1. InGaZnO4 in the amorphous phase, In atom (bonded to 6 O at 2.07 to 2.34 Å), melt-quench model no. 2, without defects: r2SCAN (remark: such values missed their lab check, which had only other elements; a learned potential made the glass) quadrupole coupling C_Q of ¹¹⁵In 196 MHz, field-gradient asymmetry η 0.45